crystal; space group; system; functional; result
AgAuF6; R-3; -; r²SCAN; "E above hull 0.0 meV/atom; cohesive energy Ec 2.64 eV/atom; crystallographic density Dx 5.16 g/cc; formation enthalpy with spin-orbit coupling -1.228 eV/atom"
CeZrF7; P21; -; r2SCAN+U; computed band gap of the nonpolar reference structure 1.98 eV
ZnNiF6; R-3; temp. 300 K; r2SCAN+U; "median mean free path of heat carriers 24 nm; median velocity of the phonons responsible for heat conduction 3.2 km/s; median lifetime of the phonons responsible for heat conduction 7.8 ps"
HfGeSe; P4/nmm; -; PBEsol+SOC; "electrical resistivity along the a axis at 300 K 19 micro-ohm cm; resistivity ρc at T = 300 K 90 micro-ohm cm"
BaTe3O8; C2/c; valence-band holes; HSE06+SOC; "thermoelectric power (TEP) at 600 K with doping of 1e+18 per cubic centimetre 734 μV/K; thermoelectric power (TEP) at 600 K with doping of 1e+19 per cubic centimetre 536 μV/K; thermoelectric power (TEP) at 600 K with doping of 1e+20 per cubic centimetre 338 μV/K; thermoelectric power (TEP) at 600 K with doping of 1e+21 per cubic centimetre 143 μV/K"
CaMg5Se6; C2/m; -; r²SCAN; εs 17.6
Ga4CO4; Cmc21; temp. 300 K; r²SCAN; "cutoff frequency for 50% of the phonon heat transport 59 cm-1; cutoff frequency for 90% of the phonon heat transport 133 cm-1"
Mo3Pd2N; P4132; -; r²SCAN; median phonon energy weighted by contribution to the resistivity at 77 K 19 meV